Computed values

[PBEsol ΔSCF on r2SCAN+rVV10 geometries] pristine ruthenium (0001) substrate, Si atom (in C6H14NSi; bonded to N, and to 3 Ru of the surface) of reacted SiH3(NiPr2) (split into C6H14NSi (on Ru) and 3 × H (on Ru)), coverage 0.99 per nm² (remark: its lab check passed, but had no case like this; other products may be lower): Si 2p3/2 binding energy (referenced to the Fermi level, calibrated to one measured line) = 99.28 eV
[PBEsol ΔSCF on r2SCAN+rVV10 geometries] amorphous Al2O3 with 7.2 F atoms/nm², Si atom (in F3Si; bonded to 3 F, and to O and F of the surface) of reacted SiF4 (split into F3Si (on Al, F and O) and F (on Al)), coverage 0.90 per nm² (remark: its lab check passed, but had no case like this; one small patch, and a learned potential made the glass; the surface is metastable, as it has a lower form; other products may be lower): BE(Si 2p3/2) relative to E_vac of the surface prior to adsorption (single-line experimental calibration) = 110.60 eV
[HSE06 ΔSCF on r2SCAN+rVV10 geometries] NH2/NH-terminated β-Si3N4(0001) with 6.0 NH2 nm⁻² and 6.0 NH nm⁻², Si atom (in Cl4H2NSi2; bonded to N, Cl and Si, and to N of the surface) of the adsorbed product of the step N-Si(SiCl3)Cl2* + NH3 → N-Si(SiCl3)Cl(NH2)* + HCl (earlier: Si2Cl6 binds at N-H and loses Cl as HCl; SiCl3 = trichlorosilyl), coverage 0.67 per nm² (remark: its lab check passed, but had no case like this; the product may have lower forms): BE(Si 2p3/2) relative to E_vac of the surface prior to adsorption (single-line experimental calibration) = 105.85 eV, Si 2p3/2 BE shift from the substrate signal = 1.17 eV
[PBEsol ΔSCF on r2SCAN+rVV10 geometries] clean C54-TiSi2(001), surface Si atom (bonded to Si and 4 Ti, and to Si of the adsorbate; 0.2 Å above the adsorbate-free surface's top heavy atom) beside reacted SiMe3Cl (split into C3H9Si (on Si and Ti) and Cl (on Ti)), coverage 0.64 per nm² (remark: its lab check passed, but had no case like this; the thin slab distorts; the surface is metastable, as it has a lower form; other products may be lower): Si 2p3/2 binding energy (referenced to the Fermi level, calibrated to one measured line) = 99.34 eV, Si 2p3/2 BE shift from the substrate signal = 0.18 eV
[HSE06 ΔSCF on r2SCAN+rVV10 geometries] dried a-SiO2 slab with a free OH coverage of 1.4 nm⁻² and strained Si exposed at the surface, surface Si atom (bonded to 3 O, and to C of the adsorbate; 1.4 Å below the adsorbate-free surface's top heavy atom) beside reacted AlMe3 (split into C2H6Al (on O) and CH3 (on Si)), coverage 0.69 per nm² (remark: its lab check passed, but had no case like this; one small patch, and a learned potential made the glass; the surface is metastable, as it has a lower form; other products may be lower): BE(Si 2p3/2) relative to E_vac of the surface prior to adsorption (single-line experimental calibration) = 108.72 eV, Si 2p3/2 BE shift from the substrate signal = -0.13 eV
[r2SCAN ΔSCF on r2SCAN+rVV10 geometries] gaseous tetraethoxysilane (Si(OEt)4), Si atom (bonded to 4 O), isolated molecule: EB(Si 2p3/2) (E_vac = 0, calibrated to one experimental line) = 107.50 eV, Si 2p3/2 chemical shift referenced to the silicon atom bonded to 4 H in the free SiH4 molecule = 0.40 eV, Si 2p3/2 initial-state shift vs. Si bound to 4 H in SiH4(g) = 0.64 eV, final-state contribution to the Si 2p3/2 core-level shift relative to Si bonded to 4 H in gas-phase SiH4 = -0.24 eV
[PBEsol ΔSCF on r2SCAN+rVV10 geometries] (OH + H)/Si(100)-(2×1) (one pair per dimer, all OH on one side of the row), surface Si atom (bonded to O and 2 Si, and to F of the adsorbate; 1.5 Å below the adsorbate-free surface's top heavy atom) beside reacted XeF2 (split into Xe (with no bond to the surface) and 2 × F (on Si)), coverage 0.85 per nm² (remark: its lab check passed, but had no case like this; other products may be lower): BE(Si 2p3/2) relative to E_vac of the surface prior to adsorption (single-line experimental calibration) = 105.57 eV, Si 2p3/2 BE shift from the substrate signal = 1.86 eV
[PBEsol ΔSCF on r2SCAN+rVV10 geometries] pristine tungsten (110) substrate, Si atom (in SiH2; bonded to 2 H, and to 3 W of the surface) of the adsorbed product of the step SiH4 → SiH3* + H*, coverage 0.88 per nm² (remark: its lab check passed, but had no case like this; the product may have lower forms): Si 2p3/2 binding energy (referenced to the Fermi level, calibrated to one measured line) = 99.76 eV